DFT results

crystal & space group & system & method & remark & vacuum work function [eV] \\
\hline
orthorhombic SrRu$_2$Ge$_2$(0 1 0) & Fddd & 7.8 Å film & r2SCAN meta-GGA & - & 4.11 \\
tetragonal SrMgPt$_2$Zn(1 0 0) & I$\bar{4}$m2 & 8.3 Å film & rMS-RPBEl & - & 3.30 \\
monoclinic La$_5$Ir$_2$(0 0 1) & C2/c & 3.6 Å film & DFT (PBEsol) & - & 2.65 \\
tetragonal TaAuAg(1 1 0) & P4/nmm & 6.0 Å film & HISS & doubtful & 4.51 \\